Computed values

Task: estimate the r²SCAN result for hafnium zirconium cobalt antimonide (Hf3Zr3CoSb2) (space group P-62m, #189) (remark: metallic, and in good metals electrons carry most of the heat).
Answer: K/G 1.66, longitudinal sound velocity 4.84 km s⁻¹, shear wave velocity 2.80 km s⁻¹, mean sound velocity v_m 3.11 km s⁻¹, Debye temperature θ_D 336 K and minimal lattice thermal conductivity (k_min) 0.77 W m⁻¹ K⁻¹